Calculated properties

PBEsol run on InGa2AlO6 (R3) finished: cell volume per atom = 10.1 Å3/atom
PBE run on HfTaSnS6 (P3m1), pressure: 4 GPa finished: density of states within about 0.2 eV of the Fermi energy = 0.248 states/eV per atom